{"compound": "Cu3Si", "space_group": "P63/mmc", "system": "(0001) surface, 8.1 Å film", "method": "SevenNet-0 (machine-learned potential)", "surface energy [J/m^2]": 0.92}
{"compound": "Mo2TaW2", "space_group": "R-3m", "system": "(0001) facet, film 13.7 angstroms in thickness", "method": "PBEsol", "surface energy [J/m^2]": 3.40}
{"compound": "AsO5Ta", "space_group": "P4/n", "system": "(100) facet, film 16.6 angstroms in thickness", "method": "OFR2", "remark": "doubtful: it includes the strain energy of another functional's geometry", "surface energy [J/m^2]": 1.22}
{"compound": "Au4Ag3Sn2", "space_group": "C2/m", "system": "(100) surface, 8.7 Å film", "method": "r²SCAN", "remark": "doubtful: the cells may differ in a second way, such as a distortion that only some of them made, so their differences needn't come from the stated change", "surface energy [J/m^2]": 0.63}
{"compound": "HHfN", "space_group": "F-43m", "system": "(110) facet, film 10.4 angstroms in thickness", "method": "HSE06", "surface energy [J/m^2]": 1.54}
{"compound": "CaGePd2Si", "space_group": "I4mm", "system": "(100) facet, film 8.4 angstroms in thickness", "method": "r²SCAN", "surface energy [J/m^2]": 1.18}
{"compound": "V4FeGe3", "space_group": "I4/mcm", "system": "(100) surface, 9.4 Å film", "method": "BEEF-vdW", "remark": "doubtful: it includes the strain energy of another functional's geometry", "surface energy [J/m^2]": 2.46}
{"compound": "Co2NiTa", "space_group": "I-4m2", "system": "(100) facet, film 9.0 angstroms in thickness", "method": "vdW-DF-cx", "remark": "doubtful: it includes the strain energy of another functional's geometry", "surface energy [J/m^2]": 3.44}
{"compound": "PbSr2", "space_group": "Pnma", "system": "(010) facet, film 10.9 angstroms in thickness", "method": "PBEsol", "surface energy [J/m^2]": 0.61}
{"compound": "Al5IrNi3Pt", "space_group": "P4mm", "system": "(110) facet, film 4.1 angstroms in thickness", "method": "SevenNet-0 (machine-learned potential)", "surface energy [J/m^2]": 1.47}
{"compound": "Al6Ge2Rh", "space_group": "P-62m", "system": "(10-10) facet, film 5.8 angstroms in thickness", "method": "HSE06", "remark": "doubtful: it includes the strain energy of another functional's geometry", "surface energy [J/m^2]": 0.84}
{"compound": "Cd2SSe2Zn", "space_group": "P3m1", "system": "(11-20) facet, film 6.2 angstroms in thickness", "method": "r²SCAN+D4", "surface energy [J/m^2]": 0.51}